crystal	space group	system	method	calculated widest gap in the density of states around EF [eV]	calculated electronic gap between occupied and empty levels [eV]	lab value
MgAl2GeN4	Pm	As substituting for N (next to 1 Al, 1 Ge and 2 Mg), 1 in 16	DFT-LDA	0.763	0.763	-
Ga2GeO5	Pnnm	-	GGA-PBEsol	2.511	2.511	-
LiNbO3-type MgTiO3	R3c	Ta substituting for Ti, 1 in 8	HLE17	3.224	0.000	undoped MgTiO3 (R-3): band gap 3.7 eV (298 K)
PbCd3SeTe3	Pmm2	neutral Se(Te) defect (next to 3 Cd and 1 Pb), 32-atom cell	DD-r2SCANH	2.095	2.095	-
La4Y2O9	P1	S(O) defect (site 8 of 9), 1 in 18	HISS	5.628	5.628	-
γ-magnesium orthogermanate	-	-	r2SCAN0	6.699	6.699	Mg2GeO4 (spinel, Fd-3m): optical gap 5.1 eV (film, spectroscopic ellipsometry)
AgCuAl2Se4	I-42m	Zn(Al) defect, 10% Zn	r²SCAN	1.164	0.000	-
InGa4AlAs6	Pm	neutral Ga(Al) defect, 48-atom cell	HSE	1.141	1.141	-